{"formula": "Cs2SnBrClI2", "sg": "C2/m", "xc": "RPA@r2SCAN", "mixing energy relative to Cs2SnCl2I2 and Cs2SnBr2I2 in the I4/mmm structure [meV atom⁻¹]": 3.424}
{"formula": "Cs4Sn2BrCl3I4", "sg": "C2/m", "xc": "HSE06", "mixing energy relative to Cs2SnCl2I2 and Cs2SnBr2I2 in the I4/mmm structure [meV atom⁻¹]": 0.808}